Simulation summary

Within DD-PBE0 on HSE06 geometries, Si_{N} in AlN (charge +2, spin 3/2, about C3v symmetry, nucleus: N with 4 Al at 1.84 to 1.91 Å, 3.17 Å from the atom with the most spin, mean of 6 alike) is found to have a ¹⁴N Fermi contact hyperfine constant of 3.16 MHz, a ¹⁴N anisotropic hyperfine constant b (A∥ = a + 2b) of 1.24 MHz, a ¹⁴N quadrupole coupling constant e²qQ/h of 0.22 MHz and an integrated spin magnetization in the atom's Voronoi volume of 0.066 electrons. Within r2SCAN-D4//ωB97X-D3(BJ), the gas-phase dissociative ionization e⁻ + NbFCl2 → NbFCl⁺ + Cl + 2 e⁻ (remark: not checked against measurements) is found to have a thermodynamic energy threshold E_thr at 0 K of 12.63 eV. Within rev-vdW-DF2//r2SCAN+rVV10, the reaction Ge-H* + SiHCl3 → Ge-SiHCl2* + HCl on H-covered Si0.5Ge0.5(100)-(2×1) in which both atoms of every dimer carry one H each (lateral cell area: 1.22 nm²) (remark: r2SCAN+rVV10 missed its lab check on barriers; one random arrangement of the alloy; other bonds change too) is found to have an activation energy E_a referenced to the adsorbed state of 1.60 eV and a ΔE‡ relative to the separated reactants of 1.30 eV. oxygen vacancy near the interface of (0001)-oriented GaN with Al2O3 (interface 1, GaN (0001) (Ga face)/amorphous Al2O3, d = 3.6 Å into the Al2O3, site bonded to 3 Al atoms, Fermi level at the VBM of GaN, against O2 molecules) was studied in DFT-r2SCAN (remark: one site in one model; a lower structure may be missing; not checked against measurements), where its E_f (q = +2) equals 2.39 eV. Within LAK with a full core hole on r2SCAN geometries, an O atom (neighbours Zn at 1.85 Å (which has 3 O), Zn at 2.01 Å (4 O), Zn at 2.02 Å (4 O), In at 2.24 Å (6 O)) in amorphous In-Ga-Zn oxide (In:Ga:Zn = 1:1:2) (defect-free, quenched sample 1, 1 eV broadening, energy scale calibrated to ZnO's measured peak) (remark: such values missed their lab check; a learned potential made the glass) is found to have an O K-edge XANES onset energy at σ = 0.25 Mb of 531.73 eV, a center of mass of the O K-edge XAS spectrum between 528 and 548 eV of 538.58 eV, an E_peak (O K-edge XAS, peak 1 of 4) of 533.0 eV, an absorption peak position E_peak at the O K edge (peak 2 of 4) of 536.8 eV, an energy of the 3rd of 4 peaks in the O K-edge XAS spectrum of 539.2 eV and an O K-edge XANES peak energy (peak 4 of 4) of 546.4 eV. a parallel bilayer of H-WTe2 on H-MoTe2 in AbA AbA stacking (stacking listed bottom to top, anions in uppercase, layers strained to a common in-plane lattice constant) was studied in r2SCAN+rVV10 (remark: not checked against measurements), where its ΔE relative to AbA BcB stacking equals 80.98 meV per unit cell, its spacing of the atomic planes bounding the van der Waals gap equals 4.265 Å and its potential step (top vacuum minus bottom vacuum) equals 18.3 mV. wurtzite-type GaN with zinc substituted on 12.5% and tin on 12.5% of the cation sites (stress-free, Ga36Zn6Sn6N48 SQS supercell, one configuration, monodomain) was studied in r2SCAN+rVV10 (remark: not checked against measurements), where its C11 equals 327 GPa, its C12 equals 131 GPa, its C13 equals 98 GPa, its C33 equals 351 GPa and its C44 equals 84 GPa. Within rev-vdW-DF2, solid Co(C8H8)(C5H5) (C8H8 has SMILES C1=CC=CC=CC=C1) (4 formula units per primitive cell of the P21/c molecular crystal) (remark: this method missed its lab check on differences between like compounds; this functional's sublimation energies depend on the pseudopotentials) is found to have an electronic sublimation energy (no vibrational corrections) of 97.5 kJ mol⁻¹, an approximate solid-to-gas enthalpy change at 298 K (static energy change − 2RT) of 92.5 kJ mol⁻¹, an energy cost of breaking up the lattice into free molecules without geometry relaxation of 98.3 kJ mol⁻¹ and an energy change on relaxing an isolated molecule from its crystal geometry of -0.8 kJ mol⁻¹. a neutral Mg atom interacting with a neutral Ti atom in vacuum (lowest state identified, spin-unrestricted SCF) was studied in scalar-relativistic r2SCAN, where its ⟨S²⟩ at 0.15 Å equals 2.01, its ⟨S²⟩ at 0.2 Å equals 2.00, its ⟨S²⟩ at 0.25 Å equals 2.00, its ⟨S²⟩ at 0.3 Å equals 2.00, its ⟨S²⟩ at 0.35 Å equals 2.00 and its ⟨S²⟩ at 0.4 Å equals 0.00. The reaction H2(g) + Cl* → H* + HCl(g) (exchange with a surface group; the molecule's H atom bonds to the surface group's Cl atom, and the rest of the molecule stays on the surface) at a surface Ga atom at the trench's edge on otherwise bare β2(2×4)-reconstructed GaAs(001) surface (next to an H-covered As atom, in-plane cell area 2.55 nm²) was studied in transition-state theory on rev-vdW-DF2//r2SCAN+rVV10 (remark: not checked against measurements), where its log₁₀ of the rate of crossing the barrier from the gas, per free site, in s⁻¹, at p = 1 Torr and T = 400 °C equals -6.2, its log₁₀ of the rate of crossing the barrier from the gas, per free site, in s⁻¹, at p = 1 Torr and T = 550 °C equals -4.4 and its log₁₀ of the rate of crossing the barrier from the gas, per free site, in s⁻¹, at p = 1 Torr and T = 700 °C equals -3.1. Within LC-ωPBE-D3(BJ)/SMD//B3LYP-D4, Hf–O bond cleavage in Hf(OH)2F-OHf(OH)3 (a cluster model of HfO2) by OH⁻ in aqueous solution (3 extra explicit H2O, [etchant] = 1 M, hydrolysis pathway) (remark: this method missed its lab check; the change with temperature is unreliable; the metal has fewer neighbors than in many solids, so may react far more easily than its film; the metal may hold too few waters; ωB97M-V's barriers on metals are below measured ones; forms with a further bridge, which can be much lower, were left out) is found to have a lg(k/s⁻¹) per bond from Eyring theory at 80 °C and c(etchant) = 1 mol/L of 4.2. wurtzite AlN with Mg on 16.7% of the cation sites and Ti on 16.7% of the cation sites ((0001) film at -2% biaxial strain, one quasi-random Al32Mg8Ti8N48 cell) was studied in r2SCAN+rVV10 (remark: this method missed its lab check), where its kt² equals 5.5 %. one Sc adatom on free-standing graphene with a V2(H)4 divacancy, i.e. one H bonded to each of the 4 rim atoms (at the top of the penetration barrier) was studied in r2SCAN+rVV10, where its normal distance to the central plane of the 2D layer equals 0.00 Å, its Bader effective charge of Sc, positive for electron loss equals 1.58 e, its nearest-neighbour Sc–H distance equals 2.11 Å, its nearest-neighbour Sc–C distance equals 2.15 Å and its sheet distortion energy (E_dist) equals 2.57 eV. wurtzite Zn0.67Mg0.33O with Li on 4.17% of the cation sites and compensating vacancies on 2.08% of the O sites (stress-free, one quasi-random Zn30Mg16Li2O47 cell) was studied in DFT-r2SCAN (remark: the same calculation in r2SCAN+rVV10 missed its lab check), where its electronic dielectric constant in the basal plane equals 3.56 and its ε∞ (E ∥ c) equals 3.63. SrNi3Ge2 in P63/mmc was studied in DFT-r2SCAN (remark: not checked against measurements), where its electron-phonon coupling constant λ equals 0.252, its transport electron-phonon coupling constant λ_tr along a equals 0.266, its transport electron-phonon coupling constant λ_tr along c equals 0.267 and its ω_log equals 13.2 meV. Within ωB97M-V//ωB97X-D3(BJ), e + Ir(C2H4)2 → C2H4 + Ir(C2H4)+ + 2e (dissociative ionization, gas phase) (remark: not checked against measurements) is found to have a thermodynamic energy threshold E_thr at 0 K of 9.68 eV. Within RPBE, HF on clean RuO2(110) (coverage 0.85 per nm², reacted: split into F (on Ru) and H (on O), 1 F-H bond opened) (remark: the same calculation in r2SCAN+rVV10 missed its lab check; the slab's magnetism is unchecked) is found to have a reactive adsorption energy E_ads vs. gas-phase adsorbate (more negative = stronger binding) of -1.15 eV. An O atom (bonded to 2 In and 1 Ga; 3.78 Å from the defect) at an O vacancy holding two H (charge +2; as one H on metal and a hydroxyl; the missing O was bonded to 3 In and 1 Zn; nearest metals In at 1.9 Å, In at 2.3 Å, Zn at 2.6 Å, In at 2.8 Å and In at 3.4 Å) in amorphous In-Ga-Zn oxide (In:Ga:Zn = 10:1:1) was studied in DFT-r2SCAN (remark: not checked against measurements; a learned potential made the glass; without the cell's charged background, about 0.2 eV higher per unit of positive charge; with the core hole its sign may differ), where its initial-state O 1s binding energy relative to the average for oxygen in the defect-free film equals -0.05 eV and its O 1s BE shift (initial state only, same atom, defective minus pristine) equals -0.04 eV. Within r2SCAN+rVV10, an O atom (in C6H15O3Si; bonded to C and Si, and to Mo of the surface) of reacted Si(OEt)4 (split into C6H15O3Si (on Mo and O) and C2H5O (on Mo)) on Mo(110) surface with a 1/2 ML (2×1) oxygen overlayer in threefold sites (adsorbed at a surface density of 0.89 × 10¹⁴ per cm²) (remark: other products may be lower) is found to have a bond length d(O-C) of 1.46 Å, a bond length d(O-Si) of 1.67 Å, a bond length between adsorbate O and surface Mo of 2.35 Å and a height z (z = 0 at the top heavy atom of the adsorbate-free surface) of 1.2 Å. Within r2SCAN+rVV10, vacancy-compensated Dy-doped Pca2₁ Hf0.5Zr0.5O2, Dy on 12.5% of cation sites and vacancies on 3.12% of O sites (zero stress, single Hf14Zr14Dy4O62 SQS, single domain, axis 1 ∥ long axis, axis 3 ∥ P (fluorite reference)) (remark: functionals disagree widely) is found to have an e33^clamped-ion of 0.50 C/m2 and an internal-strain contribution to the piezoelectric constant e33 of -1.27 C/m2. Within transition-state theory on r2SCAN-D4//PBE0-D3(BJ), the gas-phase reaction SbH2(iBu) → SbH + isobutane (remark: not checked against measurements; the products need a change of spin) is found to have a log10[k∞(200 °C)/s⁻¹] of -5.6, a log10[k∞(300 °C)/s⁻¹] of -2.3 and a log10[k∞(400 °C)/s⁻¹] of 0.0. an isolated pair of neutral In and Tl atoms (lowest electronic state found) was studied in scalar-relativistic r2SCAN, where its E_HOMO at R = 0.4 Å equals -2.97 eV, its E_HOMO at R = 0.45 Å equals -5.23 eV, its E_HOMO at R = 0.5 Å equals -5.97 eV, its E_HOMO at R = 0.6 Å equals -2.51 eV, its E_HOMO at R = 0.7 Å equals -4.04 eV and its E_HOMO at R = 0.8 Å equals -5.33 eV. Within r2SCAN+rVV10, an isolated slab with 6 metal-atom layers built from bulk antipolar Pbca ZrO2 in the (100) orientation (each surface loses 1 O per 27 Å² cell and gains 2 Cl per O lost, hkl referred to a 10.1 × 5.3 × 5.1 Å cell) (remark: not checked against measurements) is found to have a mean nearest-neighbor cation–anion distance in cation layer 1 from the surface (two-face average) of 2.219 Å, a mean nearest-neighbor cation–anion distance in cation layer 2 from the surface (two-face average) of 2.151 Å and a mean nearest-neighbor cation–anion distance in cation layer 3 from the surface (two-face average) of 2.150 Å. Rh_{Ti} in TiN was studied in DFT-PBEsol (remark: not checked against measurements), where its ΔE^f (hydrostatic, ΔV/V_0 = -1.5%) equals 48 meV, its ΔE^f (hydrostatic, ΔV/V_0 = +1.5%) equals -47 meV, its E_f(ε) − E_f(0) for biaxial strain ε = -2% in the (001) plane equals 55 meV, its E_f(ε) − E_f(0) for biaxial strain ε = +2% in the (001) plane equals -140 meV, its strain-induced shift in formation energy, uniaxial stress along [100], ε = -1% equals 15 meV and its strain-induced shift in formation energy, uniaxial stress along [100], ε = +1% equals -29 meV.